DFT-LDA gives As2 Cu1 O4 (P4/ncc) (remark: not the ground state; doubtful: it includes the strain energy of another functional's geometry) a formation energy of -1.25 eV/atom.

HSE06 hybrid DFT predicts that Cs2 I2 K2 O1 (I4/mmm) has a formation energy of -1.45 eV/atom.

DFT-LDA gives As3 In4 Sb1 (Pmm2) a formation energy of -0.17 eV/atom.

HSE06 hybrid DFT predicts that I1 Sb1 Sr2 (R-3m) has a formation energy of -1.52 eV/atom.

DFT-LDA gives C5 Ti1 W4 (Amm2) a formation energy of -0.19 eV/atom.

PET-OMat-S (machine-learned potential) predicts that Zr2GaSi2 (C2/c) has a formation energy of -0.67 eV/atom.

vdW-DF-C09 predicts that Hg6SSe4Te (P3m1) has a formation energy of -0.22 eV/atom.

HSE06 hybrid DFT gives Cd3 Hg1 S2 Se2 (R3m) a formation energy of -0.64 eV/atom.

r2SCAN meta-GGA predicts that In4 Lu1 S8 Sc1 (C2/m) has a formation energy of -1.22 eV/atom.

In experiments on Cu2 In1 (η, P63/mmc), the formation enthalpy is -24 kJ/mol. DFT (PBEsol) gives Cu2 In1 (Fd-3m) a formation energy of -0.03 eV/atom.

As measured, Ag0.5Au0.5 (alloy, Fm-3m) has a formation enthalpy of -0.95 kcal/mol (solid solution). PBEsol+SOC predicts that AuAg (P-3m1) (remark: doubtful: it includes the strain energy of another functional's geometry) has a formation energy of 0.00 eV/atom.

HSE06 hybrid DFT gives Ge1 Mo2 Si1 Ti2 (P4mm) a formation energy of -0.49 eV/atom.

RPA@r2SCAN gives MgPd2Cu (Fm-3m) a formation energy of -0.51 eV/atom.

DFT (PBEsol) gives Tl2PbCl4 (C2/m) a formation energy of -1.05 eV/atom.

r2SCAN+D3(BJ) gives As3 Cd3 S1 Sc3 Se2 (Cm) (remark: doubtful: it includes the strain energy of another functional's geometry) a formation energy of -0.96 eV/atom.

r2SCAN meta-GGA predicts that Al3 Pt1 (Pm-3m) has a formation energy of -0.50 eV/atom.

MACE-MPA-0 (machine-learned potential) predicts that Cd3InGa2Sb3S3 (Cm) has a formation energy of -0.37 eV/atom.

r2SCAN meta-GGA predicts that Al1 Br1 H1 (Immm) (remark: doubtful: it relaxed to a cell whose proportions differ from the given one's by over 8%) has a formation energy of -0.13 eV/atom.

rSCAN gives TiVC2 (P63/mmc) (remark: doubtful: it includes the strain energy of another functional's geometry) a formation energy of -0.75 eV/atom.

r2SCAN meta-GGA predicts that AgGeSiAsP2 (P1) has a formation energy of -0.05 eV/atom.

r2SCAN meta-GGA predicts that O4 V1 W1 (Imm2) (remark: doubtful) has a formation energy of -2.23 eV/atom.

WC predicts that Ru1 Ti1 Zr2 (I4/mmm) (remark: doubtful: it includes the strain energy of another functional's geometry) has a formation energy of -0.30 eV/atom.

r2SCAN meta-GGA predicts that I1 Mg1 N1 Sr1 (P-3m1) has a formation energy of -1.02 eV/atom.

N12 gives In2BNAs2 (P3m1) a formation energy of 0.14 eV/atom.